SevenNet-0 (machine-learned potential) gives NaLiNb2O6 in R3 (+3% [0001] uniaxial strain) an E_strain of 4.537 meV per atom and a uniaxial normal stress (compression negative) of 4.058 GPa.

PBE gives Sr2ZnS3 in Pnma (-2.4% (001) biaxial strain) a d_max from S to its first coordination shell of 2.386 Å and a perpendicular strain ε⊥ along the (001) normal of 2.112 %.

PW91 gives Mg3Zn5S7Se in P3m1 a directionally averaged hole effective mass (harmonic mean) of 0.455 m_e.

MACE-MPA-0 (machine-learned potential) predicts that SnTi2N2O in I4mm has a mean atomic volume of 12.5 Å³/atom.

PW91 gives Ag2CuSn in Pmn21 an average DOS within approximately ±0.2 eV of the Fermi level of 0.256 states/eV per atom.

rev-vdW-DF2 gives Mg3H4O5 in P-3m1 (-2% [1-100] uniaxial strain) a conduction-band effective mass of 0.44 m_e.

r2SCAN gives Sn4GeSiO8 in P3m1 a ΔEf of -1.47 eV atom⁻¹.

PBEsol predicts that HfZr3WC5 in R3m has a ΔEf of -0.76 eV atom⁻¹.

revPBE+SOC gives Ni3Cu3Sn2 in Pm an average DOS within approximately ±0.2 eV of the Fermi level of 0.499 states/eV per atom.

B3LYP gives ordered Ge0.5Si0.5C in P-4m2 a theoretical band gap of 3.06 eV.

PBE+D3(BJ) gives W2Mo2SeTe7 in Pm (+2% (001) biaxial strain) an average DOS within approximately ±0.4 eV of the Fermi level of 0.358 states/eV per atom, an E_strain of 9.069 meV per atom and a mean in-plane stress σ∥ (positive = tensile) of 3.090 GPa.

r2SCAN+rVV10 predicts that Sb2STe2 in R3m has a mean atomic volume of 29.5 Å³/atom.